Simulation summary

- PrIrI (space group #164): r2SCAN+rVV10 B0 42 GPa
- ZrOs2 (space group P63/mmc): r2SCAN B0 280 GPa
- Ga2BiSb (space group #122): PBEsol B0 46 GPa
- Ba3Bi2Te2S4 (space group R-3m): r2SCAN+rVV10 B0 37 GPa